First-principles data

Calculations on AuCs3S2 (#167) with r2SCAN+rVV10 yield an Au NQCC (absolute value) of 804 MHz and a highest-frequency Au NQR line of 402 MHz.
Calculations on SrIr2Sn2 (I4/mmm) with r2SCAN meta-GGA yield an Ir NQCC (absolute value) of 120 MHz and a highest-frequency Ir NQR line of 59.8 MHz.
Calculations on TiIrPdZn (I-4m2) with r2SCAN meta-GGA yield an Ir NQCC (absolute value) of 123 MHz and a highest-frequency Ir NQR line of 61.7 MHz.
With r2SCAN meta-GGA, we obtain for SrIrAgGe (P4/nmm) an Ir NQCC (absolute value) of 327 MHz and a highest-frequency Ir NQR line of 164 MHz.
With r2SCAN meta-GGA, we obtain for Au2CuSc3 (#123) an Au NQCC (absolute value) of 62.5 MHz and a highest-frequency Au NQR line of 31.3 MHz.
With r2SCAN meta-GGA, we obtain for IrNbTi4 (#12) an Ir NQCC (absolute value) of 123 MHz and a highest-frequency Ir NQR line of 69.6 MHz.
Calculations on NiIr2F8 (C2/m) with r2SCAN+U yield an Ir NQCC (absolute value) of 506 MHz and a highest-frequency Ir NQR line of 276 MHz.
With r2SCAN meta-GGA, we obtain for AuAgY2 (#123) an Au NQCC (absolute value) of 72.5 MHz and a highest-frequency Au NQR line of 36.2 MHz.
Calculations on Mg3PdAu4 (P4/mmm) with r2SCAN meta-GGA yield an Au NQCC (absolute value) of 128 MHz and a highest-frequency Au NQR line of 64.1 MHz.
With r2SCAN meta-GGA, we obtain for AlIrLa (#62) an Ir NQCC (absolute value) of 391 MHz and a highest-frequency Ir NQR line of 195 MHz.
With r2SCAN meta-GGA, we obtain for double perovskite IrNd2NaO6 an Ir NQCC (absolute value) of 552 MHz and a highest-frequency Ir NQR line of 277 MHz.
Calculations on GaIrMn (#62) with r2SCAN meta-GGA yield an Ir NQCC (absolute value) of 234 MHz and a highest-frequency Ir NQR line of 122 MHz.
Calculations on LaIr (Cmcm) with r2SCAN meta-GGA yield an Ir NQCC (absolute value) of 368 MHz and a highest-frequency Ir NQR line of 185 MHz.
With r2SCAN meta-GGA, we obtain for IrCs2O2F4 (#12) an Ir NQCC (absolute value) of 1011 MHz and a highest-frequency Ir NQR line of 574 MHz.
Calculations on Zn8AuIr2 (#65) with r2SCAN meta-GGA yield an Au NQCC (absolute value) of 236 MHz and a highest-frequency Au NQR line of 118 MHz.
With r2SCAN+rVV10, we obtain for Zn2HgCs2Br6 (#2) a Hg NQCC (absolute value) of 51.5 MHz and a highest-frequency Hg NQR line of 27.5 MHz.
With r2SCAN+rVV10, we obtain for RuNiBa2Si2 (#115) a Ni NQCC (absolute value) of 2.69 MHz, a highest-frequency Ni NQR line of 1.34 MHz, an EFG tensor eigenvalue V_zz for Si of -1.73 ×10²¹ V/m² and a Si-site field-gradient asymmetry parameter of 0.73.
Calculations on Ga5Ir2Ca (#71) with r2SCAN meta-GGA yield an Ir NQCC (absolute value) of 345 MHz and a highest-frequency Ir NQR line of 191 MHz.
With r2SCAN meta-GGA, we obtain for Hg3Gd (#194) a Hg NQCC (absolute value) of 121 MHz and a highest-frequency Hg NQR line of 69.2 MHz.
With r2SCAN+U, we obtain for ZnHgCuF6 (#15) a Hg NQCC (absolute value) of 210 MHz and a highest-frequency Hg NQR line of 105 MHz.
With r2SCAN meta-GGA, we obtain for Pt2MoTa (#123) a Mo NQCC (absolute value) of 0.754 MHz, a highest-frequency Mo NQR line of 0.226 MHz, an EFG tensor eigenvalue V_zz for Pt of -11.2 ×10²¹ V/m² and a Pt-site field-gradient asymmetry parameter of 0.39.
With r2SCAN+rVV10, we obtain for Bi2Au2Ba (#139) an Au NQCC (absolute value) of 324 MHz and a highest-frequency Au NQR line of 162 MHz.
With r2SCAN+rVV10, we obtain for MgHgSe2 (P3m1) a Hg NQCC (absolute value) of 225 MHz and a highest-frequency Hg NQR line of 113 MHz.
Calculations on Al2Cu2PdIrTi2 (#115) with r2SCAN meta-GGA yield an Ir NQCC (absolute value) of 43.8 MHz and a highest-frequency Ir NQR line of 21.9 MHz.